Simulation summary

compound	space group	case	theory	remark	result
trigonal ZrHf₃B₂S₂	P3m1, #156	-	HSE06	-	average DOS within approximately ±0.2 eV of the Fermi level 0.310 states/eV per atom
hexagonal Fe₃SnGe₂	P6/mmm, #191	-	HSE06	-	average DOS within approximately ±0.2 eV of the Fermi level 0.294 states/eV per atom; spin polarisation in the vicinity of the Fermi level -3.28 %; largest atomic spin magnetic moment 2.905 μB
monoclinic LiO₈	Cm, #8	[010]–[100] shear strain: +4.5%	r2SCAN+D3(BJ)	doubtful: the cells may differ in a second way, such as a distortion that only some of them made, so their differences needn't come from the stated change	average DOS within approximately ±0.2 eV of the Fermi level 0.292 states/eV per atom
cubic Cu₂LuMg	Fm3̄m, #225	-	PBEsol	-	average DOS within approximately ±0.2 eV of the Fermi level 0.682 states/eV per atom; average Fermi velocity 5.401 10⁵ m/s; VRH shear modulus G 31.89 GPa; Hill Young's modulus E_H 84.85 GPa; C11 115.9 GPa; C12 66.94 GPa
FeRhPt4	Amm2	on the lattice of FeRhNi4	r2SCAN	-	average DOS within approximately ±0.2 eV of the Fermi level 0.887 states/eV per atom; spin polarisation in the vicinity of the Fermi level 21.18 %; largest atomic spin magnetic moment 3.061 μB
La3Sb2Se	P-3m1	-	HSE06	doubtful: the k-mesh, or the interpolation on it, may be too coarse	average DOS within approximately ±0.2 eV of the Fermi level 0.312 states/eV per atom
hexagonal Al₃In₂IrSc₃	P6̄2m, #189	-	rSCAN	-	average DOS within approximately ±0.2 eV of the Fermi level 0.362 states/eV per atom
Sr2AuSi	Amm2	-	LAK	-	average DOS within approximately ±0.2 eV of the Fermi level 0.501 states/eV per atom; average Fermi velocity 3.761 10⁵ m/s
tetragonal GaZrSe	P4/nmm, #129	-	SCAN+rVV10	-	average DOS within approximately ±0.2 eV of the Fermi level 0.483 states/eV per atom
monoclinic CoZr₂Si₂	C2/m, #12	uniaxially strained by -2% along [100]	r2SCAN+SOC	-	average DOS within approximately ±0.2 eV of the Fermi level 0.647 states/eV per atom
cubic AlGaZn	F4̄3m, #216	-	PBEsol	-	average DOS within approximately ±0.2 eV of the Fermi level 0.315 states/eV per atom; average Fermi velocity 11.47 10⁵ m/s; VRH shear modulus G 18.50 GPa; Hill Young's modulus E_H 51.00 GPa; C11 86.17 GPa; C12 61.82 GPa
Mn2CoSn	F-43m	-2.4% uniaxial strain along [111]	PBEsol	doubtful	average DOS within approximately ±0.2 eV of the Fermi level 1.005 states/eV per atom; average Fermi velocity 1.068 10⁵ m/s; spin polarisation in the vicinity of the Fermi level 87.84 %; largest atomic spin magnetic moment 2.893 μB; E_strain 6.068 meV atom⁻¹; uniaxial normal stress (compression negative) -6.915 GPa
Pt2NiGa	P4/mmm	-	PBEsol	-	average DOS within approximately ±0.2 eV of the Fermi level 0.806 states/eV per atom; average Fermi velocity 2.914 10⁵ m/s; spin polarisation in the vicinity of the Fermi level -10.45 %; VRH shear modulus G 88.38 GPa; Hill Young's modulus E_H 234.9 GPa; C11 327.7 GPa
tetragonal GaCu₂LaGe	I4mm, #107	constrained to the LaRh₂GaGe lattice	r2SCAN+SOC	-	average DOS within approximately ±0.2 eV of the Fermi level 0.366 states/eV per atom
tetragonal PdSr₂Ba₂	P4/mmm, #123	-	HSE06	-	average DOS within approximately ±0.2 eV of the Fermi level 0.608 states/eV per atom
tetragonal AgCa₄	I4/m, #87	-	HSE06	-	average DOS within approximately ±0.2 eV of the Fermi level 0.781 states/eV per atom